Simulation summary

formula, theory, result
TiPtGe(110) (F-43m) deposited on BaSnO3(110) (Pm-3m), r²SCAN+rVV10, separation work 3.09 J m-2; shortest nearest-neighbor distance across the interface 1.77 angstrom; interfacial dipole -0.0501 eV
Ta2AlC(0001) (P63/mmc) deposited on YNbO4(010) (C2/c), r²SCAN+rVV10, shortest nearest-neighbor distance across the interface 2.04 angstrom; interfacial dipole 1.11 eV